Calculated properties

crystal; system; functional; remark; ¹⁷O quadrupole coupling constant (C_Q) [MHz]
amorphous phase of InGaZnO₄ (3 K/ps quench); "O atom (bonded to 1 Ga and 3 Zn; 3.46 Å from the defect) at an O vacancy holding two H (charge +2; as one H on metal and a hydroxyl; the missing O was bonded to 2 In and 1 Zn; nearest metals In at 2.1 Å, Zn at 2.1 Å, In at 2.2 Å, Ga at 2.9 Å and Zn at 3.4 Å)"; HSE06 on r²SCAN geometries; "such values missed their lab check; a learned potential made the glass; the sign means little, as η is near 1"; -3.88